Computed values

At the DFT-r2SCAN level, ScIn$_{2}$GaO$_{6}$ [Pna2$_{1}$] shows a bulk modulus of 155 GPa.

According to G0W0 with the Bethe-Salpeter equation (from r²SCAN), Li$_{2}$La$_{8}$Si$_{6}$O$_{24}$(O$_{2}$) [P$\bar{3}$] has a computed optical gap by G0W0 and the Bethe-Salpeter equation of 4.21 eV, an energy of the lowest direct exciton by G0W0 and the Bethe-Salpeter equation of 4.26 eV and a computed binding energy of the exciton that the optical gap counts of 1.65 eV.

At the DFT-HSE06 level, Y23AgAl8O48 [P1] shows a computed band gap with spin-orbit coupling of 2.15 eV.

At the DFT-r2SCAN level, BaMgSiO$_{4}$ (barium magnesium orthosilicate) [P2$_{1}$3] shows a formation energy of -3.12 eV/atom.

According to DFT-r2SCAN, the (110) surface of NiRe2O6 [P42/mnm] (slab: large) has an adsorption energy of H by r2SCAN of -0.58 eV.

According to DFT-r2SCAN, HfWSi [Pnma] has a shear modulus of 119 GPa and a Young's modulus of 301 GPa.

At the DFT-PBEsol level, Hf3GaPb2B3 [P321] shows a net magnetic moment of 0.00 μB/atom.

According to r²SCAN+U, MnV$_{2}$O$_{7}$ [C2/c] has an energy of a vacancy of O in a face of 0.28 eV.

According to DFT-r2SCAN, Ta$_{3}$Ru$_{2}$P$_{2}$ [P4/mmm] has a density of 12.02 g/cm³, an energy above competing phases of 327 meV/atom, a cohesive energy of 6.60 eV/atom and a states at Fermi level of 0.58 per eV per atom.

According to r²SCAN+rVV10, Ag$_{6}$Be$_{3}$Sn$_{2}$MoTe$_{11}$Br [Cm] has a computed band gap of 0.00 eV.

At the DFT-HSE06 level, Zn4Ta2O9 [P-3c1] shows a computed band gap of 4.78 eV.

At the DFT-r2SCAN level, Mg(CN)$_{2}$ [P$\bar{4}$3m] shows a volume of 23.8 Å³/atom.

At the DFT-r2SCAN level, LuAl(BO$_{3}$)$_{2}$ [R$\bar{3}$] shows a bulk modulus of 191 GPa.

At the r²SCAN+rVV10 level, a Mg$_{3}$CdS$_{4}$(100) slab [Pm$\bar{3}$m] shows a surface energy of 0.59 J/m2.

According to r²SCAN+U+rVV10, Cu5Al5GeO12 [P2/m] has a formation energy of -2.28 eV/atom.

According to DFT-r2SCAN, the (102) surface of Ca2Pt [Pnma] has a work function of 2.85 eV.

According to DFT-r2SCAN, NiCuAu$_{6}$In [P1] has a volume of 16.5 Å³/atom.

According to DFT-r2SCAN, CaLaPd2 [Pmc21] has a computed band gap of 0.00 eV.

At the DFT-r2SCAN level, CoCuZnGa [F-43m] (no spin) shows a formation energy of -0.03 eV/atom.

According to r²SCAN+rVV10, a Hg$_{5}$Cd$_{12}$GeSe$_{6}$S$_{12}$(111) slab [Cm] has a surface energy of 0.40 J/m2.

According to r²SCAN+rVV10, BiHf$_{3}$Si$_{3}$BO$_{16}$ [P$\bar{4}$m2] has a volume of 10.5 Å³/atom.

At the DFT-PBEsol level, Ba2Sb [I4/mmm] shows a bulk modulus of 25 GPa.

At the r²SCAN+rVV10 level, the (10-10) surface of BaMg2N2 [P-3m1] shows a surface energy of 0.94 J/m2.

At the DFT-r2SCAN level, WCo$_{2}$Ru [Cmcm] shows a formation energy of 0.04 eV/atom.

At the DFT-HSE06 level, Zn(NH2)2 [I-42d] shows a computed least direct gap of 3.84 eV, a density of 2.25 g/cm³ and an energy above competing phases of 11 meV/atom. Measurements on Zn(NH2)2 (phase not stated) find a density of 2.13 g/cm³ (powder, 298 K, amorphous).

According to DFT-HSE06, Sr$_{3}$TaAs$_{3}$O [Pnma] has a computed least direct gap of 1.89 eV and a computed band gap with spin-orbit coupling of 1.83 eV.

At the DFT-r2SCAN level, KAl$_{3}$Si$_{2}$F$_{18}$ [P$\bar{3}$m1] shows a formation energy of -3.60 eV/atom.

According to DFT-HSE06, WMoTeSe$_{3}$ [Pmn2$_{1}$] has a formation energy of -0.55 eV/atom.

According to DFT-r2SCAN, Hf$_{5}$ZrS$_{8}$ [Pm] has a formation energy of -1.72 eV/atom.

According to a hydrogen-like model (on r²SCAN+rVV10's band mass), H$_{\mathrm{i}}$ in CuIn$_{2}$PSe$_{2}$ [I$\bar{4}$m2] (remark: a hydrogen-like estimate) has a defect's deepest level, from the nearer band edge of 0.01 eV and a defect's donor level, below the conduction-band bottom of 0.01 eV.

At the r²SCAN+rVV10 level, a Ba$_{8}$Pt$_{3}$Bi$_{3}$(3$\bar{1}$$\bar{2}$1) slab [R3] shows a surface energy of 0.57 J/m2.

At the RPBE level, a Nb$_{2}$Fe$_{9}$Ni$_{3}$P$_{7}$(12$\bar{3}$1) slab [P$\bar{6}$] shows an adsorption energy of H by RPBE of -0.77 eV, an adsorption energy of OH by RPBE of -0.81 eV and an adsorption energy of H less that of OH by RPBE of 0.03 eV.